First-principles data

The (110) surface of Y3Au2 (P4/mbm) (ending in half a plane of Y over Y) was studied in DFT-r2SCAN, where its outer atoms move out from slab middle (Y) equals -0.24 Å.
Within r2SCAN+rVV10 with HSE06 band edges, Mg<sub>Al</sub> in Al2 As4 Ba2 Ca1 (C2/m) (growth conditions giving the lowest defect formation energy) is found to have a formation energy with Fermi level in mid gap of 0.08 eV.
Within r2SCAN with HSE06 band edges, P vacancy in CdGa4P4S (R3m) (site 3a at 0 0 0.05) (remark: further charges may be stable) is found to have a unpaired electrons (charge +3) of 0.00, a unpaired electrons (charge +1) of 0.00, a unpaired electrons (charge 0) of 1, a unpaired electrons (charge -1) of 0.00 and a unpaired electrons (charge -2) of 1.
Within DFT-r2SCAN, a random solid solution of Y<sub>0.65</sub>In<sub>0.35</sub>TaO<sub>4</sub> (P2/c) is found to have a mean nearest neighbour distances (Y–O) of 2.28 Å and a mean nearest neighbour distances (In–O) of 2.19 Å.
Within PBE0, the Ge<sub>Si</sub>-P<sub>Si</sub> complex in beta-Si<sub>3</sub>N<sub>4</sub> (P6<sub>3</sub>/m) (remark: Ge_Si–P_Si(-3) has rearranged away from the named sites; some electrons of Ge_Si–P_Si(-3) may be the host's own) is found to have a binding energy (positive if they attract) (Ge_Si(-2) + P_Si(-1) → Ge_Si–P_Si(-3)) of -0.39 eV.
Within r2SCAN+rVV10 with HSE06 band edges, S vacancy in Nb3SBr7 (P3m1) is found to have an emission width at 300 K (electron capture at charge +1) of 0.27 eV.
Sn<sub>Sb</sub> in half-Heusler VRuSb (F-43m) (growth conditions giving the lowest defect formation energy) was studied in r2SCAN with HSE06 band edges, where its formation energy with Fermi level in mid gap equals 0.50 eV.
The (1 1 1) surface plane of Ge3 Mg2 O8 (C2/m) (O-terminated, with GeO beneath) was studied in DFT-r2SCAN, where its filled surface states above valence top equals 0.48 eV and its tensile surface stress averaged over directions equals -0.4 N/m.
Zr<sub>La</sub> in double perovskite La<sub>2</sub>MgGeO<sub>6</sub> was studied in DD-RSH-CAM, where its transition level above valence band (-2/-3) equals 6.69 eV and its transition level below conduction band (-2/-3) equals 0.41 eV.
Neutral V<sub>O</sub> in Bi10 Mo3 O24 (C2) (4c site (0.18, 0.57, 0.64), under O-rich conditions) was studied in DFT-r2SCAN, where its formation energy equals 3.37 eV.
PtSi3P2 (P1) was studied in DFT-r2SCAN, where its nearest neighbours (Si–P) equals 2.24 Å, its nearest neighbours (Si–Si) equals 2.35 Å and its nearest neighbours (Pt–Si) equals 2.37 Å.
Within DFT-r2SCAN, the (11-20) surface plane of Cu1 La1 Mg4 (P-62m) (Mg-terminated, with 2 La beneath) is found to have a work function of 3.07 eV.
V<sub>Al</sub> in Al1 O4 V1 (C2/m) (growth conditions giving the lowest defect formation energy) was studied in r2SCAN with HSE06 band edges (remark: further charges may be stable), where its formation energy with Fermi level in mid gap equals 4.93 eV.
Within r2SCAN+rVV10, the (0 1 1) surface plane of C<sub>6</sub>H<sub>4</sub>CuN<sub>5</sub> (P-1) (terminated by a half layer of H, with H beneath) is found to have an outer atoms move out from slab middle (H) of 0.05 Å.
The (0 0 1) surface plane of B1 N2 Zr4 (Cmcm) (terminated by a half layer of ZrB, with Zr beneath) was studied in DFT-r2SCAN, where its surface energy equals 2.07 J/m2.
The (1 0 0) surface plane of Co4 Nb4 Si7 (I4/mmm) (terminated by 2 Si, with Si beneath) was studied in DFT-r2SCAN, where its surface energy equals 2.29 J/m2.
Mg on Li's site in ferroelectric LiTaO3 (R3c) (in the growth that favours it most) was studied in r2SCAN with HSE06 band edges (remark: further charges may be stable), where its formation energy with Fermi level in mid gap equals -1.64 eV.
La<sub>Sr</sub> in Ga6 O14 Sr5 (P2<sub>1</sub>/c) (4e site at (0.41, 0.75, 0.0), most favorable growth conditions for the defect) was studied in r2SCAN with HSE06 band edges, where its formation energy with Fermi level in mid gap equals -0.86 eV.
Within DFT-r2SCAN, a neutral Ca vacancy in CaRh2Si2 (I4/mmm) (Ca-rich) is found to have a unrelaxed formation energy of 3.61 eV and a change of net moment of 0.0 μB.
Within DD-RSH-CAM, V<sub>Te</sub> in Bi1 In1 S2 Te1 (P2<sub>1</sub>/m) (remark: further charges may be stable) is found to have a transition level above valence band (+2/0) of 0.99 eV and a transition level below conduction band (+2/0) of 0.64 eV.
A random solid solution of Ni<sub>0.25</sub>Pd<sub>0.75</sub>Ge (Pnma) was studied in DFT-r2SCAN, where its mixing energy equals 19.0 meV/atom, its interaction parameter equals 0.202 eV per shared site, its density equals 8.97 g/cm³ and its volume above Vegard's law equals 0.5 %.
The Al<sub>Si</sub>-V<sub>Si</sub> complex in 4H-SiC was studied in DFT-HSE06 (remark: Al_Si–v_Si(-4) may not be converged; Al_Si–v_Si can rearrange into a lower defect; v_Si(-4) may not be converged; v_Si can rearrange into a lower defect), where its binding energy (positive if they attract) (Fermi level at the conduction band's bottom) equals -1.18 eV.
Within r2SCAN+rVV10, S1 Se3 Ta2 (P-1) is found to have a layer thickness between outermost nuclei of 3.31 Å, a layer strain when freed of 0.2 %, a layer spacing in the crystal of 6.37 Å and a shortest contact between layers of 3.65 Å.
A neutral Ca vacancy in Ca3MoO6 (P21/c) (site 4e at 0.23 0.06 0.74, Ca-rich) was studied in DFT-r2SCAN, where its change of net moment equals 0.0 μB.